Computed values

## Sn2RuSr (P2_1/m, monoclinic)
DFT-r2SCAN results
absorption cross section per particle volume (C_abs/V) for a small sphere immersed in water, 400 to 700 nm: 20 μm²/μm³
absorption cross section per particle volume (C_abs/V) for a small sphere immersed in water, 700 to 1350 nm: 7.0 μm²/μm³

## CrRhZnGa (F-43m)
DFT-r2SCAN results
absorption cross section per particle volume (C_abs/V) for a small sphere immersed in water, 400 to 700 nm: 17 μm²/μm³
absorption cross section per particle volume (C_abs/V) for a small sphere immersed in water, 700 to 1350 nm: 9.1 μm²/μm³

## BiPtAs (P2_13, cubic)
DFT-r2SCAN results
absorption cross section per particle volume (C_abs/V) for a small sphere immersed in water, 400 to 700 nm: 9.0 μm²/μm³
absorption cross section per particle volume (C_abs/V) for a small sphere immersed in water, 700 to 1350 nm: 2.9 μm²/μm³

## Pd4Al3Si (R3)
DFT-r2SCAN results
absorption cross section per particle volume (C_abs/V) for a small sphere immersed in water, 400 to 700 nm: 13 μm²/μm³
absorption cross section per particle volume (C_abs/V) for a small sphere immersed in water, 700 to 1350 nm: 5.1 μm²/μm³

## rock-salt LaTe
r2SCAN+rVV10 results
absorption cross section per particle volume (C_abs/V) for a small sphere immersed in water, 400 to 700 nm: 20 μm²/μm³
absorption cross section per particle volume (C_abs/V) for a small sphere immersed in water, 700 to 1350 nm: 24 μm²/μm³

## Ga3Ru4Nb (Pmmm, orthorhombic)
DFT-r2SCAN results
absorption cross section per particle volume (C_abs/V) for a small sphere immersed in water, 400 to 700 nm: 8.5 μm²/μm³
absorption cross section per particle volume (C_abs/V) for a small sphere immersed in water, 700 to 1350 nm: 5.6 μm²/μm³

## Sn3CuIr4La2 (P-4m2, tetragonal)
DFT-r2SCAN results
absorption cross section per particle volume (C_abs/V) for a small sphere immersed in water, 400 to 700 nm: 17 μm²/μm³
absorption cross section per particle volume (C_abs/V) for a small sphere immersed in water, 700 to 1350 nm: 4.7 μm²/μm³

## CrRh2Sb (I4/mmm, tetragonal)
DFT-r2SCAN results
absorption cross section per particle volume (C_abs/V) for a small sphere immersed in water, 400 to 700 nm: 13 μm²/μm³
absorption cross section per particle volume (C_abs/V) for a small sphere immersed in water, 700 to 1350 nm: 3.3 μm²/μm³